{"formula": "WN (0001) (P-6m2)/CoSi2 (111) (Fm-3m) junction", "xc": "r2SCAN+rVV10", "interfacial work of separation [J/m2]": 4.92, "closest atomic contact across the interface [angstrom]": 2.43, "contact potential difference Φ(WN) − Φ(CoSi2) [eV]": 0.0651}
{"formula": "Pm-3m YbHg(100) on I41/amd WB(001)", "xc": "r2SCAN+rVV10", "interfacial work of separation [J/m2]": 2.91, "closest atomic contact across the interface [angstrom]": 2.48, "contact potential difference Φ(YbHg) − Φ(WB) [eV]": -1.39}
{"formula": "Y4C5 (010) (Pbam)/Nb4O5 (100) (P42/nmc) junction", "xc": "r2SCAN+rVV10", "interfacial work of separation [J/m2]": 3.35, "closest atomic contact across the interface [angstrom]": 1.99, "contact potential difference Φ(Y4C5) − Φ(Nb4O5) [eV]": -1.29}
{"formula": "NbSb2 (20-1) (C2/m)/Ta2N (11-2-1) (P-31m) junction", "xc": "r2SCAN+rVV10", "interfacial work of separation [J/m2]": 2.66, "closest atomic contact across the interface [angstrom]": 2.75, "contact potential difference Φ(NbSb2) − Φ(Ta2N) [eV]": 0.598}
{"formula": "Pmn21 Ag3PSe4(010) on P-421m BaTe3(100)", "xc": "r2SCAN+rVV10", "interfacial work of separation [J/m2]": 0.403, "closest atomic contact across the interface [angstrom]": 2.91, "interface dipole potential step ΔV [eV]": 0.307}
{"formula": "P63mc BeO(10-10) on I4/mcm TlInSe2(211), fit 2", "xc": "r2SCAN+rVV10", "interfacial work of separation [J/m2]": 0.635, "closest atomic contact across the interface [angstrom]": 2.25, "interface dipole potential step ΔV [eV]": -0.368}
{"formula": "FeSe2 (010) (Pnnm)/Ba2HfS4 (001) (I4/mmm) junction", "xc": "r2SCAN+rVV10", "interfacial work of separation [J/m2]": 0.613, "closest atomic contact across the interface [angstrom]": 3.03, "interface dipole potential step ΔV [eV]": 1.38}
{"formula": "PbSe (110) (Fm-3m)/MoO3 (100) (Pnma) junction", "xc": "r2SCAN+rVV10", "interfacial work of separation [J/m2]": 0.294, "closest atomic contact across the interface [angstrom]": 2.70, "interface dipole potential step ΔV [eV]": -1.74}